{"compound": "Mn2IrAl", "space_group": "F-43m", "system": "(110) surface, 4.1 Å film", "method": "hybrid DFT (HSE06)", "theoretical band-gap energy [eV]": 0.00}
{"compound": "K2IrCl2Br4", "space_group": "C2/m", "system": "(001) surface, 11.7 Å film", "method": "hybrid DFT (HSE06)", "remark": "doubtful", "theoretical band-gap energy [eV]": 1.05}
{"compound": "AgCu", "space_group": "P21/m", "system": "(001) surface, 12.0 Å film", "method": "GAM", "theoretical band-gap energy [eV]": 0.00}
{"compound": "In4Bi", "space_group": "C2/m", "method": "DFT (r2SCAN)", "theoretical band-gap energy [eV]": 0.00}
{"compound": "Al3Pt", "space_group": "Pnma", "method": "HSE12s", "theoretical band-gap energy [eV]": 0.00}
{"compound": "SrBa3 (001) surface", "space_group": "Cmcm", "system": "6.8 Å slab", "method": "hybrid DFT (HSE06)", "theoretical band-gap energy [eV]": 0.00}
{"compound": "Al2S2Se", "space_group": "C2/m", "system": "sheet, 1 layer", "method": "HISS", "theoretical band-gap energy [eV]": 3.77}
{"compound": "Cr2Co", "space_group": "I4/mmm", "method": "HSE12", "theoretical band-gap energy [eV]": 0.00}